Computed values

Mn<sub>2</sub>CaSe<sub>4</sub> (space group Fd-3m)
functional: PBEsol
remark: not the ground state
formation energy per atom: -0.66 eV per atom

BaAg2TiS4 (space group I222)
functional: r2SCAN
unit-cell parameter a: 6.552 Å
length of lattice vector b: 7.206 Å
c: 8.193 Å

RuSc, slab cut parallel to the (110) plane, about 9 Å thick, with niobium in place of the outermost scandium
functional: r2SCAN
work function: 4.60 eV

ZnMg<sub>2</sub>O<sub>3</sub> (space group C2/m), neutral V<sub>O</sub> (next to 6 Mg), 24-atom supercell under -1% (11-20) biaxial strain ({110} of the parent cubic lattice), pure-element chemical potentials
functional: MACE-MPA-0 (machine-learned potential)
formation enthalpy: 7.41 eV

(101)-oriented In<sub>2</sub>Au<sub>4</sub>Rb surface (space group I4/mcm), 12.1 Å thick film
functional: PBEsol
work function: 3.25 eV

(11-20)-oriented ordered W<sub>0.5</sub>Mo<sub>0.5</sub>Sb surface (space group P-6m2), 5.4 Å thick film
functional: PBE
work function: 4.18 eV

(0001)-oriented SnMn<sub>3</sub> surface (space group P6<sub>3</sub>/mmc), 8.6 Å thick film
functional: PBE
E<sub>surf</sub>: 1.56 J m⁻²

ordered GaP<sub>0.25</sub>Sb<sub>0.75</sub> (space group Amm2)
functional: MACE-MPA-0 (machine-learned potential)
formation energy per atom: -0.18 eV per atom

CsNaK2Cl4 (space group Amm2)
functional: r2SCAN
remark: doubtful
hole effective mass (harmonic mean over directions): 3.024 mₑ

Mo2SeTe3 (space group P-6m2), As substituting for Se, 1 in 6
functional: LDA
remark: doubtful: it includes the strain energy of another functional's geometry
substitution energy: 1.06 eV

ZnSiN<sub>2</sub> (space group R3m)
functional: MACE-MPA-0 (machine-learned potential)
modulus of rigidity (Hill average): 86.77 GPa
Hill Young's modulus E<sub>H</sub>: 221.1 GPa
single-crystal elastic constant C11: 294.4 GPa
single-crystal elastic constant C12: 105.5 GPa
single-crystal elastic constant C13: 75.48 GPa
single-crystal elastic constant C33: 368.4 GPa

Ba2CuO3 (space group Immm), (010) surface, 8.2 Å film
functional: SevenNet-l3i5 (machine-learned potential)
E<sub>surf</sub>: 0.59 J m⁻²

MgZnF4 (space group Cmmm)
functional: PBEsol
theoretical maximum gap around the Fermi energy: 4.999 eV
theoretical energy of the lowest unoccupied state relative to the highest occupied state: 4.999 eV

ordered In<sub>0.5</sub>GaAl<sub>0.5</sub>O<sub>3</sub> (space group R3), neutral H<sub>i</sub>, simulation box of 40 atoms
functional: PBE
maximum atomic displacement in the host lattice: 0.253 Å

(100)-oriented ordered Ba<sub>0.5</sub>Sr<sub>0.5</sub>HfO<sub>3</sub> surface (space group I-42m), 5.8 Å thick film
functional: PBEsol
CBM depth below vacuum: 1.49 eV

Cu<sub>4</sub>Na<sub>2</sub>S<sub>3</sub> (space group C2/m)
functional: LDA
theoretical energy of the lowest unoccupied state relative to the highest occupied state: 0.000 eV

Sc<sub>2</sub>O<sub>3</sub> (space group R-3)
functional: PBEsol
formation energy per atom: -3.58 eV per atom
observed: Sc2O3 (Ia-3): formation enthalpy = -1910.6 kJ/mol

(110)-oriented B2 AlNi surface (space group Pm-3m), 8.1 Å thick film
functional: PBEsol
mean nearest-neighbour distance: 2.428 Å
height difference between the highest and lowest nuclei in the film: 6.212 Å
min. internuclear distance: 2.381 Å

ordered NaTa<sub>0.5</sub>Nb<sub>0.5</sub>O<sub>3</sub> (space group R-3), neutral Na<sub>Nb</sub>, simulation box of 40 atoms
functional: PBEsol
total magnetic moment per cell: 4 μ_B
largest local magnetic moment (spin contribution): 0.370 μ_B

1T-HfSe<sub>2</sub> (space group P-3m1)
functional: LAK
remark: doubtful: it includes the strain energy of another functional's geometry
formation energy per atom: -1.45 eV per atom

(110)-oriented chalcopyrite AlCuS<sub>2</sub> surface (space group I-42d), 7.4 Å thick film
functional: PBEsol
CBM depth below vacuum: 3.90 eV

TiPbSr<sub>2</sub>O<sub>6</sub> (space group P4mm), vanadium on the Ti site, on 1 of 4 sublattice sites
functional: revTPSS
remark: doubtful: it includes the strain energy of another functional's geometry
substitution energy: 2.06 eV

(010)-oriented NiPtGeSi surface (space group P2<sub>1</sub>/m), 7.2 Å thick film
functional: PW91
remark: doubtful: it includes the strain energy of another functional's geometry
E<sub>surf</sub>: 1.37 J m⁻²

GeBiSbSe4 (space group R3m), sheet, 1 layer
functional: LDA
formation energy per atom: -0.20 eV per atom